DFT results

According to HSE06-D3//r²SCAN+rVV10, ClF₃ adsorbed on the α-cristobalite SiO₂ (101) surface (4.9 single silanols nm⁻²) (not dissociated, surface concentration 0.61E14 cm-2) (remark: the same calculation in r2SCAN+rVV10 missed its lab check; at best metastable, as a reacted form is lower in r2SCAN+rVV10) has an E_ads (negative for stable adsorption) of -0.56 eV.